Simulation summary

Calculations on orthorhombic MgGaAsO (Pca21) with DFT (PBEsol) yield a transverse wave speed cT in a polycrystalline solid of 2.742 km s⁻¹ and a Debye temperature from elastic constants of 356.9 K.

Calculations on cubic CoPt3Si8 (Pm-3m) with PET-OMAD-S (machine-learned potential) yield a transverse wave speed cT in a polycrystalline solid of 2.181 km s⁻¹ and a Debye temperature from elastic constants of 298.1 K.

With DFT (PBEsol), we obtain for monoclinic SnSi2Ge2O9 (C2) a transverse wave speed cT in a polycrystalline solid of 2.946 km s⁻¹ and a Debye temperature from elastic constants of 430.3 K.

With DFT (PBEsol), we obtain for orthorhombic RbLiCu2Br4 (I222) a transverse wave speed cT in a polycrystalline solid of 1.131 km s⁻¹ and a Debye temperature from elastic constants of 123.2 K.